Calculated properties

[LAK on r2SCAN geometries] β-Ga₂O₃ (C2/m) with 4.17% Se occupancy of the Ga sublattice (N_Se = 1.6×10²¹ cm⁻³), periodic array of neutral dopants, site beside 4 O, at the undoped r2SCAN lattice, site symmetry m, no spin-orbit coupling (remark: not checked against measurements; another form is close in energy, and other methods may prefer it): mean energy of the majority-spin Se p level in the conduction band (above the valence band edge) = 4.97 eV, bottom of the majority-spin Se p level in the conduction band (above the valence band edge) = 4.49 eV, top of the majority-spin Se p level in the conduction band (above the valence band edge) = 5.56 eV, filling of the majority-spin Se p level in the conduction band = 0.0 %, share on Se of the majority-spin Se p level in the conduction band = 40 %